{"compound": "SrGdO2F", "space_group": "Pnma", "system": "(121) surface", "method": "r²SCAN", "ionization potential [eV]": 4.8}
{"compound": "MgB4", "space_group": "Pnma", "method": "HSE06", "computed energy gap [eV]": 0.7}
{"compound": "SnSi9", "space_group": "C2/m", "method": "r²SCAN", "magnetization M [Bohr magnetons per atom]": 0.0}
{"compound": "NiPt3Si4", "space_group": "P21/m", "system": "(012) surface, spin polarization neglected", "method": "r²SCAN", "surface formation energy [J/m²]": 1.3}
{"compound": "Tl3ZnCl5", "space_group": "I4/mcm", "system": "(103) surface", "method": "r2SCAN+rVV10", "remark": "perhaps lowered by a distortion", "surface formation energy [J/m²]": 0.3}
{"compound": "Na2Ca(O2)2", "space_group": "C2/c", "method": "r²SCAN", "modulus of elasticity in shear [GPa]": 24, "Young's modulus (Y) [GPa]": 63}
{"compound": "CsK2BiO3", "space_group": "P213", "method": "HSE06", "atomic volume [A^3/atom]": 23}
{"compound": "K2MgNb2O4F6", "space_group": "Fmm2", "method": "HSE06", "computed direct band gap [eV]": 4.60, "computed electronic band gap Eg with SOC included [eV]": 3.45}
{"compound": "La4GaTe3", "space_group": "P2/c", "system": "neutral tellurium monovacancy (V_Te)", "method": "r2SCAN+rVV10", "total magnetic moment change ΔM upon vacancy formation [μ_B]": 0.00}
{"compound": "Li2Cu2SiTe3Se", "space_group": "Pnma", "method": "HSE06", "computed energy gap [eV]": 1.5}
{"compound": "Be3Hf2O7", "space_group": "P-421m", "method": "r²SCAN", "stabilisation energy of the self-trapped hole relative to the delocalised hole [eV]": 0.88, "STH level depth [eV]": 3.26}
{"compound": "Pd2GaSb", "space_group": "P21/c", "method": "r²SCAN", "degree of elongation of the equilibrium particle shape": 1.14, "flatness of the Wulff construction": 1.18, "Wulff area fraction of the main facet family [%]": 23, "area-averaged γ of the equilibrium crystal shape (ECS) [J/m²]": 0.88, "E_f of a 5 nm nanoparticle [eV atom⁻¹]": -0.384, "Wadell sphericity of the Wulff polyhedron": 0.94}
{"compound": "AlSiTe", "space_group": "R-3m", "method": "an optimally tuned hybrid (PBE-based, with a spin-orbit correction)", "computed Eg^dir − Eg (optimally tuned hybrid) [eV]": 0.38}
{"compound": "Mn4Ni7Si6", "space_group": "Im-3m", "method": "r²SCAN", "maximum magnetic moment on an individual atom [μ_B]": 3.79, "volume magnetization μ0M [T]": 0.00, "magnitude of the spin polarization at the Fermi level [%]": 0.00, "energy by which FM order is favored over the best competing order [meV per magnetic atom]": -50}
{"compound": "HgAl2S4", "space_group": "P-42c", "method": "HSE06", "computed energy gap [eV]": 3.0}
{"compound": "Cs2Mn4Se5", "space_group": "I4/m", "method": "HSE06", "computed direct band gap [eV]": 3.33}